First-principles data

Calculations on MgCdZn2S4 (I-42m) with r2SCAN+rVV10 yield a density of 3.84 g/cc, an energy above the lowest-energy combination of other phases of 31 meV/atom and a crystal binding energy relative to isolated atoms of 3.42 eV/atom.